First-principles data

Co3Ni3Al5Ge (Cmm2, no. 35) by MACE-MPA-0 (machine-learned potential) (remark: without LO-TO splitting) → ω_max(Γ) 356 cm-1
Y3Tl (Pm-3m, no. 221), ε_biax = -0.75% in the (111) plane by DFT-LDA (remark: without LO-TO splitting) → ω_max(Γ) 183 cm-1